{"compound": "hexagonal GaN", "system": "Mn–Sn defect pair (MnGa–SnGa), charge 0, spin 5/2, about C1 symmetry, nucleus: Ga with 4 N at 1.90 to 1.96 Å, 3.14 Å from the atom with the most spin", "method": "r2SCAN on HSE06 geometries", "quadrupole coupling eQVzz/h of ⁶⁹Ga [MHz]": -11.3, "net spin on the atom (in its Voronoi cell) [electrons]": 0.012}